Calculated properties

MgZr3, (111)-oriented slab, ca. 10 Å thick, outermost magnesium exchanged for tin; DFT-PBE; density of states within about 0.2 eV of the Fermi level: 1.351 states/eV per atom
PbSiGe2 in Cm, (010) slab, 6.3-Å-thick slab; DFT-PBE; density of states within about 0.2 eV of the Fermi level: 0.345 states/eV per atom
TaTi2Se6 in C2/m, nanosheet, layer count 2; rev-vdW-DF2; density of states within about 0.2 eV of the Fermi level: 0.455 states/eV per atom
alpha-diniobium carbide in Pnma, (100) slab, 16.3-Å-thick slab; DFT-PBEsol; density of states within about 0.2 eV of the Fermi level: 0.549 states/eV per atom
GdPd2P2 in I4/mmm, (100) slab, 8.2-Å-thick slab; DFT-PBE (remark: doubtful); density of states within about 0.2 eV of the Fermi level: 0.587 states/eV per atom; spin polarisation near the Fermi level: -19.73 %
strontium disilicide in I41/amd, (110) slab, 4.6-Å-thick slab; DFT (LDA); density of states within about 0.2 eV of the Fermi level: 0.350 states/eV per atom
HfTa2C3 in I4/mmm, (001) slab, 6.7-Å-thick slab; r2SCAN+SOC (remark: doubtful); density of states within about 0.2 eV of the Fermi level: 0.235 states/eV per atom
PtGe, (010) film, about 7 Å thick, with Pd for the outermost Pt; DFT-PBEsol; density of states within about 0.2 eV of the Fermi level: 0.402 states/eV per atom
TaAsCl in R3m, nanosheet, layer count 3; DFT-PBE; density of states within about 0.2 eV of the Fermi level: 0.514 states/eV per atom
ordered PtGe0.5Si0.5, (010)-oriented slab, around 12 Å in thickness, indices relative to the ordered structure's axes, outermost Ge exchanged for Sn; DFT-PBE; density of states within about 0.2 eV of the Fermi level: 0.410 states/eV per atom
ordered W0.5Mo0.5Si2 in C2/m, (100) slab, 15.6-Å-thick slab; DFT-PBEsol; density of states within about 0.2 eV of the Fermi level: 0.304 states/eV per atom
iridium oxide in Pa-3, (110) slab, 8.6-Å-thick slab; vdW-DF2; density of states within about 0.2 eV of the Fermi level: 0.674 states/eV per atom
indium in I4/mmm, (100) slab, 10.1-Å-thick slab; DFT (r2SCAN); density of states within about 0.2 eV of the Fermi level: 0.469 states/eV per atom
3R-NbSe2 in R3m, sheet, 3 layers; DFT (LDA) (remark: doubtful: the k-mesh, or the interpolation on it, may be too coarse); density of states within about 0.2 eV of the Fermi level: 0.875 states/eV per atom
Al2PbGeI2 in P3m1, nanosheet, 1-layer slab; LDA (VWN); density of states within about 0.2 eV of the Fermi level: 0.340 states/eV per atom
CoAl, (110) film, about 8 Å thick, with Ru for the outermost Al; DFT-PBE; density of states within about 0.2 eV of the Fermi level: 1.109 states/eV per atom; spin polarisation near the Fermi level: -12.03 %; largest spin moment on one atom: 1.361 μB
hexagonal niobium disilicide, (0001) slab, 4.4-Å-thick slab; DFT (r2SCAN); density of states within about 0.2 eV of the Fermi level: 0.494 states/eV per atom
TiNb3C2N2 in P-6m2, (11-20) slab, 4.6-Å-thick slab; DFT-PBE; density of states within about 0.2 eV of the Fermi level: 0.824 states/eV per atom
niobium, (001)-oriented slab, ca. 12 Å thick, outermost niobium exchanged for iron; DFT-PBE; density of states within about 0.2 eV of the Fermi level: 1.411 states/eV per atom; spin polarisation near the Fermi level: -17.10 %; largest spin moment on one atom: 2.358 μB
Mn2RuPtP2 in Pmn21, (100) slab, 7.3-Å-thick slab; DFT-PBEsol; density of states within about 0.2 eV of the Fermi level: 0.695 states/eV per atom; spin polarisation near the Fermi level: 3.75 %; largest spin moment on one atom: 2.994 μB
ScCuSi, (10-10)-oriented slab, around 11 Å in thickness, indices relative to the ordered structure's axes, outermost Sc exchanged for Mg; DFT-PBEsol; density of states within about 0.2 eV of the Fermi level: 0.458 states/eV per atom
ordered WSe0.25Te1.75 in Pm, nanosheet, layer count 2; PBE+D3(BJ); density of states within about 0.2 eV of the Fermi level: 0.218 states/eV per atom
CoNiAl2 in Pmma, (100) slab, 4.0-Å-thick slab; BLYP; density of states within about 0.2 eV of the Fermi level: 0.762 states/eV per atom
CoPd in P-6m2, (11-20) surface, 5.3 Å film; DFT-PBEsol; density of states within about 0.2 eV of the Fermi level: 1.366 states/eV per atom; spin polarisation near the Fermi level: -77.66 %; largest spin moment on one atom: 2.016 μB